With r2SCAN meta-GGA, we obtain for the Ia-3 phase of In2O3 with iodine incorporated at 2.08% of its oxygen sites (9.5×10²⁰ dopants per cm³) (periodic array of neutral dopants, at the undoped r2SCAN lattice, site symmetry 1) (remark: not checked against measurements) an average distance from I to its nearest neighbors of 2.683 Å, a distance from I to its closest neighboring atom of 2.563 Å, a d_max(I–NN) of 2.804 Å, a displacement Δr of I relative to the host lattice site of 0.48 Å and an avg. NN bond length of the replaced host atom (undoped) of 2.188 Å.